First-principles data

We ran HSE06 on a sheet of WMoO6 and found that its calculated minimum direct band gap is 3.434 eV.
We ran PBEsol on tetragonal ZrO<sub>2</sub> (+2.4% biaxial strain in the (001) plane) and found that its calculated minimum direct band gap is 3.606 eV. Measurements on ZrO2 (tetragonal, P42/nmc) find a smallest direct gap of 5.87 eV (film, nanostructure, 5 nm layers in Al2O3 nanolaminate, Al2O3 absorption subtracted, optical transmission and reflection).